Simulation summary

Calculations on trigonal Cd3Be5S4Se4 (P3m1) (4 GPa) with PBEsol yield a mean electron mass of 0.21 m_e.

With rev-vdW-DF2, we obtain for monoclinic C3IN (P21/m) (3 GPa) a mean electron mass of 0.62 m_e.

Calculations on rhombohedral ZnAl4As4S (R3m) ((0001)-plane biaxial strain: -3.6%, cell clamped out of plane) with r2SCAN yield a mean electron mass of 0.33 m_e.

Calculations on tetragonal Cu2ZnHfS4 (I-4) with PBEsol yield a mean electron mass of 0.57 m_e.

Calculations on monoclinic Al3GaNPAs2 (Cm) with MGGAC yield a mean electron mass of 0.26 m_e.

With vdW-DF-cx, we obtain for orthorhombic CH3Cl3Sn (Pnma) (2 GPa) a mean electron mass of 0.73 m_e.

Calculations on trigonal CsKTeSe (P3m1) with LDA yield a mean electron mass of 0.24 m_e.

With HSE06+D3, we obtain for orthorhombic zirconium trisulphide (Cmcm) (ε_[001] = +1%, uniaxial) a mean electron mass of 0.72 m_e.

With PBEsol, we obtain for Mg2CuGaSe4 (I-4) (at 6 GPa) a mean electron mass of 0.15 m_e.

With r2SCAN+D3(BJ), we obtain for orthorhombic W3MoSe6Te2 (Pmm2) (+2.25% shear deformation between [010] and [001]) a mean electron mass of 0.59 m_e.

Calculations on K2NiF4-type Ca2GeO4 (I4/mmm) (-1.5% biaxial strain in the (001) plane) with TASK yield a mean electron mass of 0.49 m_e.

Calculations on rhombohedral GaBiTe2 (R-3m) with r2SCAN (remark: doubtful: the gap is so narrow that the bands may be inverted) yield a mean electron mass of 0.16 m_e.

With PBEsol+D3(BJ), we obtain for 2H-InAgO2 (remark: doubtful: the gap is so narrow that the bands may be inverted) a mean electron mass of 0.30 m_e.

With BEEF-vdW, we obtain for rhombohedral Bi2SbGaS6 (R3m) (3 GPa) a mean electron mass of 0.26 m_e.

With r2SCAN, we obtain for rhombohedral ZrSi4C5 (R3m) a mean electron mass of 0.34 m_e.

Calculations on beta-cesium lead tribromide ((001)-plane biaxial strain: +2.4%, cell clamped out of plane) with PBEsol yield a mean electron mass of 0.22 m_e.

With TASK, we obtain for orthorhombic Cd5ZnSTe5 (Pmm2) a mean electron mass of 0.14 m_e.

With LDA, we obtain for monoclinic MgHg2Zn3Se6 (Cm) (remark: doubtful: the gap is so narrow that the bands may be inverted) a mean electron mass of 0.04 m_e.

With PBEsol, we obtain for monoclinic BaPbHgO2Br2 (Cm) a mean electron mass of 0.69 m_e.

With r2SCAN, we obtain for β-lutetium disilicate (+3.38% shear deformation between [001] and [010]) a mean electron mass of 0.48 m_e.

Calculations on LiSr2AuO4 (P4/mmm) with WC yield a mean electron mass of 1.02 m_e.

With rVV10, we obtain for monoclinic S2As2O9 (P21/c) (0.5 GPa) (remark: doubtful) a mean electron mass of 1.28 m_e.

Calculations on C5H6N2S5 (P-1) with HSE06+D3 (remark: doubtful) yield a mean electron mass of 1.35 m_e.

With r2SCAN+D3(BJ), we obtain for tetragonal C2HgN2 (I-42d) (+3% shear deformation between [110] and [001]) a mean electron mass of 1.24 m_e.